{"compound": "Cs2LiRhCl6", "space_group": "Fm-3m", "method": "r2SCAN+rVV10", "formation energy [eV/atom]": -1.77}
{"compound": "ZrYGe", "space_group": "I4/mmm", "method": "r²SCAN", "formation energy [eV/atom]": -0.79}